DFT results

| Formula | Case | Functional | Remark | Quadrupole coupling C_Q of ¹⁷O [MHz] |
|---|---|---|---|---|
| a-Ga-Zn-O (cation ratio Ga:Zn = 5:1) | O atom (bonded to 3 Ga; 3.09 Å from the defect) at an O vacancy holding one H (charge +1; as H on metal; the missing O was bonded to 3 Ga; nearest metals Ga at 1.7 Å, Ga at 1.8 Å, Ga at 2.6 Å, Ga at 3.3 Å and Ga at 3.4 Å) | LAK on r2SCAN geometries | such values missed their lab check; a learned potential made the glass; includes a lasting rearrangement of the glass | 5.46 |
| amorphous mixed oxide of indium, gallium and zinc in the atomic proportions 1:4:1 | O atom (bonded to 3 Ga; 2.89 Å from the defect) at an O vacancy holding one H (charge +1; as H on metal; the missing O was bonded to 1 In and 2 Ga; nearest metals Ga at 2.1 Å, In at 2.5 Å, Ga at 2.6 Å, Ga at 3.2 Å and Ga at 3.4 Å) | LAK on r2SCAN geometries | such values missed their lab check; a learned potential made the glass | 4.59 |